## Th4C3 (Pm-3m)
DFT-PBEsol results
formation energy per atom: -0.21 eV per atom
measured: ThC0.75 (alloy, Fm-3m): formation enthalpy = -16.6 kcal/mol, or -0.411 eV/atom (298 K, oxygen bomb calorimetry)

## Ca2AsI (R-3m)
r2SCAN+rVV10 results
formation energy per atom: -1.65 eV per atom